Simulation summary

DFT-r2SCAN gives the (10-10) surface plane of ScTaN2 (P63/mmc) a surface energy of 2.42 J/m².

DFT-r2SCAN gives the (110) surface plane of NaAlTi3O8 (Cm) a surface energy of 1.02 J/m².

DFT-r2SCAN predicts that the (0001) surface plane of Zr5CuSb3 (P63/mcm) has a surface energy of 1.47 J/m².

r2SCAN+U predicts that the (10-11) surface plane of 4H-BaSrMn2O6 has a surface energy of 1.18 J/m².

DFT-r2SCAN predicts that the (105) surface plane of Ni4Sn (Imma) has a surface energy of 1.63 J/m².

DFT-r2SCAN gives the (110) surface plane of luzonite Cu3AsS4 a surface energy of 0.38 J/m².

DFT-r2SCAN gives the (001) surface of Ta4C3 (C2/m) a surface energy of 2.62 J/m².

DFT-PBEsol gives the (10-11) surface of Hf2AlC MAX phase (P63/mmc) a surface energy of 2.27 J/m².

DFT-r2SCAN predicts that the (11-21) surface plane of BaSnGe3O9 (P-6c2) (remark: perhaps lowered by a distortion) has a surface energy of 1.32 J/m².

DFT-r2SCAN predicts that the (100) surface plane of CaSnO3 (I4/mcm) (remark: perhaps lowered by a distortion) has a surface energy of 1.32 J/m².

r2SCAN+rVV10 predicts that the (001) surface plane of Al2SnCl8 (C2/c) has a surface energy of 0.13 J/m².

DFT-r2SCAN gives the (01-15) surface of Ti3MnCo4 (R-3m) a surface energy of 2.65 J/m².

r2SCAN+rVV10 predicts that the (210) surface plane of cubic BaZrO3 (Pm-3m) has a surface energy of 1.65 J/m².

DFT-r2SCAN predicts that the (10-10) surface of ErInO3 (P63cm) has a surface energy of 1.26 J/m².

DFT-r2SCAN gives the (110) surface plane of Sc2Ir6B (Fm-3m) a surface energy of 2.70 J/m².

DFT-r2SCAN gives the (10-11) surface plane of MgMn6Sn6 (P6/mmm) a surface energy of 0.84 J/m².

DFT-r2SCAN gives the (121) surface plane of Nb2CuSi2 (Immm) a surface energy of 1.76 J/m².

r2SCAN+rVV10 gives the (20-1) surface of La2SnO5 (C2/c) a surface energy of 0.91 J/m².

DFT-r2SCAN predicts that the (0001) surface plane of Li3ScIn4 (R-3m) has a surface energy of 0.75 J/m².

DFT-r2SCAN predicts that the (10-10) surface of MoOs3 (P63/mmc) has a surface energy of 3.16 J/m².

DFT-r2SCAN gives the (103) surface plane of Mo2Be (I4/mcm) a surface energy of 3.29 J/m².

DFT-r2SCAN gives the (10-11) surface plane of Ni2HfSb (P63/mmc) (spin-unpolarized) a surface energy of 1.76 J/m².

DFT-r2SCAN predicts that the (0001) surface plane of rocksaline MgMoN2 (remark: may be polar) has a surface energy of 3.79 J/m².

r2SCAN+rVV10 predicts that the (001) surface plane of CrTeBr (Pmmn) has a surface energy of 0.14 J/m².